Q: What does HSE06 on r2SCAN geometries give for an In atom (bonded to 5 O at 2.10 to 2.19 Å) in non-crystalline In–Ga–Zn oxide with [In]:[Ga]:[Zn] = 1:1:2 (defect-free, melt-quenched sample 3) (remark: such values missed their lab check, which had only other elements; a learned potential made the glass)?
A: The ¹¹⁵In nuclear quadrupole coupling constant (C_Q) is 189 MHz.

Q: What does r2SCAN meta-GGA give for an In atom (bonded to 6 O; 3.02 Å from the defect) at interstitial H (charge -1; as a hydroxyl; nearest metals Zn at 2.4 Å, Zn at 2.5 Å, Zn at 2.6 Å, In at 2.6 Å and Ga at 2.8 Å) in a-InGaZnO₄ (remark: such values missed their lab check, which had only other elements; a learned potential made the glass; it may ionize in a larger cell; metals trap two of the electrons, and in HSE06 such forms are almost never as stable as charge +1)?
A: The ¹¹⁵In nuclear quadrupole coupling constant (C_Q) is -203 MHz and the quadrupole asymmetry parameter η is 0.59.

Task: estimate the r2SCAN meta-GGA result for an In atom (bonded to 5 O; 3.23 Å from the defect) at an O vacancy holding two H (charge +2; as one H on metal and a hydroxyl; the missing O was bonded to 3 In; nearest metals In at 2.1 Å, In at 2.1 Å, In at 2.3 Å, In at 3.4 Å and In at 3.6 Å) in amorphous indium-zinc oxide (5:1 In:Zn) (remark: such values missed their lab check, which had only other elements; a learned potential made the glass; includes a lasting rearrangement of the glass).
Answer: ¹¹⁵In nuclear quadrupole coupling constant (C_Q) 155 MHz and quadrupole asymmetry parameter η 0.35

Task: estimate the HSE06 on r2SCAN geometries result for an In atom (neighbours O at 2.06, 2.11, 2.15, 2.21, 2.21 and 2.57 Å; nearest metal In at 3.20 Å; 2.77 Å from the defect) at interstitial H (charge +1; as a hydroxyl; nearest metals In at 2.6 Å, In at 2.6 Å, In at 2.8 Å, In at 2.8 Å and In at 3.5 Å) in a-In₂O₃ (remark: such values missed their lab check, which had only other elements; a learned potential made the glass; the sign means little, as η is near 1).
Answer: ¹¹⁵In nuclear quadrupole coupling constant (C_Q) 203 MHz and quadrupole asymmetry parameter η 0.97